With r²SCAN, we obtain for orthorhombic Ca2PtO4 [Pbam, no. 55] a net magnetization of 0.00 μB/atom. Calculations on ZnAlBO4 [Pnma] with r²SCAN yield a net magnetization of 0.00 μB/atom. With r²SCAN+rVV10, we obtain for hexagonal Ba2RuGe3 [P-62m, no. 189] a net magnetization of 0.00 μB/atom. Calculations on tetragonal ScTiTaOs4Al [P4/mmm, no. 123] with r²SCAN yield a net magnetization of 0.00 μB/atom. With r²SCAN+rVV10, we obtain for orthorhombic CsLi2TlSiO4 [Ima2, no. 46] a net magnetization of 0.00 μB/atom. Calculations on NdAgO2 [R-3m] with r²SCAN (remark: 4f moments left out) yield a net magnetization of 0.00 μB/atom. With r²SCAN, we obtain for rhombohedral CsRb2Bi2Nb3O12 [R32, no. 155] a net magnetization of 0.00 μB/atom. With r²SCAN+rVV10, we obtain for GaAlCl6 [P-31m] a net magnetization of 0.00 μB/atom. Calculations on Ra3Ba13O16 [Im-3m] with r²SCAN yield a net magnetization of 0.00 μB/atom. Calculations on rhombohedral Cu3Al4AsS6 [R3, no. 146] with r²SCAN yield a net magnetization of 0.00 μB/atom. With optB86b-vdW, we obtain for Al7Ge13Si4Te8 [P3m1] a net magnetization of 0.00 μB/atom. With r²SCAN+U, we obtain for Cs2CrO4 [P-3m1] a net magnetization of 0.00 μB/atom. Calculations on hexagonal Ti4Ta2Sn3C4 [P-6m2, no. 187] with LDA yield a net magnetization of 0.00 μB/atom. With r²SCAN+rVV10, we obtain for Rb2AgPbBiTe4 [P3m1] a net magnetization of 0.00 μB/atom. Calculations on hexagonal AlNb4N5 [P63/mmc, no. 194] with r²SCAN yield a net magnetization of 0.00 μB/atom. Calculations on tetragonal LiRh8CuIn10 [P4/m, no. 83] with r²SCAN+rVV10 yield a net magnetization of 0.00 μB/atom. Calculations on trigonal CuAu8As [P-31m, no. 162] with PBEsol yield a net magnetization of 0.00 μB/atom. With r²SCAN+rVV10, we obtain for Cs4PtSn9 [P63mc] a net magnetization of 0.00 μB/atom. Calculations on triclinic CsMg4Ga5Te12 [P1, no. 1] with r²SCAN yield a net magnetization of 0.00 μB/atom. With r²SCAN+rVV10, we obtain for hexagonal RbLuO2 [P63/mmc, no. 194] a net magnetization of 0.00 μB/atom. With r²SCAN, we obtain for NiRu3Sb8 [P2/m] (remark: the magnetic order is undecided) a net magnetization of 0.05 μB/atom. With r²SCAN, we obtain for Ba2La7As3S6 [I4/mmm] a net magnetization of 0.00 μB/atom. With r²SCAN+U, we obtain for triclinic LiGd7Cu15TaO32 [P1, no. 1] (remark: the magnetic order is undecided) a net magnetization of 0.77 μB/atom. Calculations on tetragonal CsPrBr4 [P4/nbm, no. 125] with r²SCAN+rVV10 (remark: 4f moments left out) yield a net magnetization of 0.00 μB/atom. Calculations on orthorhombic Nd6Zn5 [Immm, no. 71] with r²SCAN+rVV10 (remark: 4f moments left out) yield a net magnetization of 0.00 μB/atom. Calculations on trigonal HfTi2Sn3B2O9N2 [P3, no. 143] with r²SCAN yield a net magnetization of 0.00 μB/atom. Calculations on triclinic BiAsO3 [P-1, no. 2] with r²SCAN+rVV10 yield a net magnetization of 0.00 μB/atom. Calculations on trigonal Hf6Pb4B3 [P-3m1, no. 164] with r²SCAN yield a net magnetization of 0.00 μB/atom. With r²SCAN, we obtain for orthorhombic Pd2CuHg2 [Cmmm, no. 65] a net magnetization of 0.00 μB/atom. Calculations on orthorhombic BaZr4Tc3Sb [Cmmm, no. 65] with r²SCAN yield a net magnetization of 0.00 μB/atom. Calculations on Ba2PdCu [R3m] with r²SCAN+rVV10 yield a net magnetization of 0.00 μB/atom. Calculations on Nb3Se8Br4 [P-1] with r²SCAN+rVV10 yield a net magnetization of 0.00 μB/atom.